Formula; Symmetry; Case; Method; Remark; Result
F atom loss from gaseous TeF5 to form TeF4; -; -; CCSD(T)//ωB97X-D3(BJ); not checked against measurements; bond dissociation energy at 0 K 1.72 eV
short-circuited CoAl(110)/Hf0.5Zr0.5O2(001)/CoAl(110) capacitor with a ferroelectric Pca2_1 film; -; 8 cation planes thick, ordered alloy, CsCl-type CoAl strained to fit the film, abrupt single-domain model, polarization counted from cubic fluorite, polarized from bottom to top, with one O moved from the film's outermost layer into the electrode at the bottom interface, one per 79 Å², neutral cell, planes counted from the interface that the polarization points away from; r2SCAN+rVV10; "not checked against measurements; the electrode is strained by up to 6.9%"; "mean cation Bader charge in cation plane 7 2.67 e; mean cation Bader charge in cation plane 8 2.38 e"
gas-phase dissociative ionization e⁻ + TiCl3(OiPr) → TiCl3 + OiPr⁺ (rearranged) + 2 e⁻; -; -; r2SCAN-D4//ωB97X-D3(BJ); not checked against measurements; thermochemical threshold energy at 0 K 9.98 eV
dissociative attachment of a free electron to ZrBr3 (gas phase, products ZrBr2⁻ and Br); -; -; B2GP-PLYP-D3(BJ)//ωB97X-D3(BJ); "not checked against measurements; a ground state's spin is unsure"; thermochemical threshold energy at 0 K 3.11 eV
isolated Al⁰–Cu⁰ atom pair; -; lowest-lying state found, central collision (b = 0), energy in the centre-of-mass frame; scalar-relativistic r2SCAN; not checked against measurements; "distance of closest approach (at 1000 eV) 0.4515 Å; distance of closest approach (at 3000 eV) 0.2994 Å"
rhodium aluminide; Pm-3m, cubic; unsupported (110) film with a thickness of 1.05 nm, made, 5 atomic layers thick, top surface covered by an ordered hydrogen overlayer at 8 atoms nm⁻², T = 300 K, current ∥ [001]; PBEsol on rescaled r2SCAN geometries; not checked against measurements; "ballistic conductance per width (Fermi level shifted by -0.2 eV) 9.08 G₀/nm; ballistic conductance per width (Fermi level shifted by -0.1 eV) 8.31 G₀/nm; ballistic conductance per width (Fermi level shifted by +0.1 eV) 7.20 G₀/nm; ballistic conductance per width (Fermi level shifted by +0.2 eV) 7.21 G₀/nm"
isolated Ne⁰–Ir⁰ atom pair; -; lowest electronic state found, classical scattering, repulsive part of the potential, vs. center-of-mass energy; scalar-relativistic r2SCAN; not checked against measurements; "momentum-transfer cross section (at 100 eV) 3.37 Å²; momentum-transfer cross section (at 300 eV) 2.05 Å²; momentum-transfer cross section (at 1000 eV) 1.07 Å²; momentum-transfer cross section (at 3000 eV) 0.532 Å²"
non-crystalline In–Ga–Zn oxide with [In]:[Ga]:[Zn] = 10:1:1; -; O atom (bonded to 4 In at 2.15 to 2.29 Å), quenched structure 1, no defects; DFT-r2SCAN; "such values missed their lab check; a learned potential made the glass"; "quadrupole coupling C_Q of ¹⁷O 1.17 MHz; field-gradient asymmetry η 0.36"